Calculated properties

With PBEsol ΔSCF on r2SCAN+rVV10 geometries, we obtain for a C atom (in a molecule with no bond to the surface; bonded to 2 H and 2 C; one of 2 alike) of intact adsorbed 3-hexyne on amorphous SiO2 surface at a coverage of 4.1 OH per nm² (areal coverage of 0.69 per square nanometer) (remark: its lab check passed, but had no case like this; one small patch, and a learned potential made the glass; the surface is metastable, as it has a lower form) a core-level C 1s binding energy (from the vacuum level of the adsorbate-free surface, calibrated to one measured line) of 291.09 eV.